Calculated properties

A sodium substitutional on hafnium (NaHf) in Hf2ZrIr9 (P4/mmm, tetragonal) (1 in every 4 substituted) was studied in HSEsol, where its DOS near EF (about ±0.4 eV) equals 0.604 states/eV per atom.
Within HISS, a neutral hafnium vacancy (VHf) in Hf2CrSi2 (P4/mbm, tetragonal) (simulation box of 30 atoms) is found to have a DOS near EF (about ±0.4 eV) of 0.316 states/eV per atom, a spin polarization near EF of -23.80 %, a total spin magnetic moment of the cell of 19.83 Bohr magnetons and a maximum atom-resolved spin moment of 3.514 Bohr magnetons.
Within optPBE-vdW, a neutral La interstitial in LaPd4Zn (Cmmm) (36-atom cell) is found to have a DOS near EF (about ±0.4 eV) of 0.391 states/eV per atom.
A neutral tin vacancy (VSn) (next to 1 Si and 3 Sn) in Sn3Si5 (P3m1, trigonal) (simulation box of 32 atoms) was studied in GGA-PBEsol, where its DOS near EF (about ±0.4 eV) equals 0.246 states/eV per atom.